r2SCAN-D4//ωB97X-D3(BJ) run on the gas-phase dissociative ionization e⁻ + Sb(NMe2)3 → Sb(NMe2)2 + NMe2⁺ + 2 e⁻ (remark: not checked against measurements; a ground state's spin is unsure; the ion is taken intact, though it has a lower isomer) finished: 0 K thermochemical threshold energy = 10.68 eV
B2GP-PLYP-D3(BJ)//ωB97X-D3(BJ) run on gas-phase dissociative electron attachment e⁻ + Ge(iPr)Cl3 → Ge(iPr)Cl2 + Cl⁻ (remark: not checked against measurements) finished: 0 K thermochemical threshold energy = 0.49 eV
ωB97M-V//ωB97X-D3(BJ) run on reaction IrH(PF3)(g) + e⁻ → Ir(PF3)⁺(g) + H⁻(g) + e⁻ (remark: not checked against measurements; unsure, as CCSD(T) disagrees; includes a large, rough spin-orbit shift) finished: 0 K thermochemical threshold energy = 10.08 eV
ωB97M-V//ωB97X-D3(BJ) run on reaction AlClBr2(g) + e⁻ → AlClBr(g) + Br⁻(g) (remark: not checked against measurements) finished: 0 K thermochemical threshold energy = 0.97 eV
CCSD(T)//ωB97X-D3(BJ) run on electron-impact ionization of GeH2(AsH3)(g) with fragmentation (ion: GeH2⁺ as weakly associated fragments, neutral: AsH3, outgoing electrons: 2) (remark: not checked against measurements) finished: 0 K thermochemical threshold energy = 9.52 eV
ωB97M-V//ωB97X-D3(BJ) run on electron-induced dipolar dissociation of gaseous TaF2(NH2) into TaF2⁺ and NH2⁻ (remark: not checked against measurements) finished: 0 K thermochemical threshold energy = 11.96 eV
ωB97M-V//ωB97X-D3(BJ) run on process e⁻ + Ru(CO)3(N2) → Ru(CO)3⁻ + N2 (DEA, gas phase) (remark: not checked against measurements) finished: 0 K thermochemical threshold energy = -0.78 eV
r2SCAN-D4//ωB97X-D3(BJ) run on gas-phase dissociative electron attachment e⁻ + HfF(NMe2)2 → Hf(NMe2)2 + F⁻ (remark: not checked against measurements) finished: 0 K thermochemical threshold energy = 3.84 eV
ωB97M-V//ωB97X-D3(BJ) run on reaction CoF(CO)(g) + e⁻ → Co(CO)⁺(g) + F⁻(g) + e⁻ (remark: not checked against measurements; unsure, as CCSD(T) disagrees) finished: 0 K thermochemical threshold energy = 8.81 eV
B2GP-PLYP-D3(BJ)//ωB97X-D3(BJ) run on the gas-phase dissociative electron attachment e⁻ + GaH3(C2H4) → GaH3⁻ + C2H4 (remark: not checked against measurements) finished: 0 K thermochemical threshold energy = 0.13 eV
r2SCAN-D4//ωB97X-D3(BJ) run on gas-phase dissociative ionization e⁻ + SiMeBr3 → SiBr3⁺ + CH3 + 2 e⁻ (remark: not checked against measurements) finished: 0 K thermochemical threshold energy = 11.20 eV
PBE0-D3(BJ)//ωB97X-D3(BJ) run on process e⁻ + V(OH)3 → V(OH)2⁻ + OH (DEA, gas phase) (remark: not checked against measurements; a ground state's spin is unsure) finished: 0 K thermochemical threshold energy = 3.71 eV
ωB97M-V//ωB97X-D3(BJ) run on gas-phase dissociative ionization e⁻ + acac → CH3CCHC(O)CH3 + O⁺ + 2 e⁻, parent molecule: the neutral radical of the acetylacetonato ligand (remark: not checked against measurements; unsure, as CCSD(T) disagrees) finished: 0 K thermochemical threshold energy = 19.31 eV
ωB97M-V//ωB97X-D3(BJ) run on gas-phase EI fragmentation pathway MoO2Cl(NH2) + e⁻ → [MoO2Cl]⁺ + NH2 + 2e⁻ (remark: not checked against measurements) finished: 0 K thermochemical threshold energy = 13.29 eV
B2GP-PLYP-D3(BJ)//ωB97X-D3(BJ) run on dissociative electron ionisation of an isolated BH2(CF3) molecule giving neutral BH(CF3), H⁺ and 2 outgoing electrons (remark: not checked against measurements) finished: 0 K thermochemical threshold energy = 18.07 eV
B2GP-PLYP-D3(BJ)//ωB97X-D3(BJ) run on gas-phase EI fragmentation pathway SiF(NH2)3 + e⁻ → [SiF(NH2)2]⁺ + NH2 + 2e⁻ (remark: not checked against measurements) finished: 0 K thermochemical threshold energy = 11.13 eV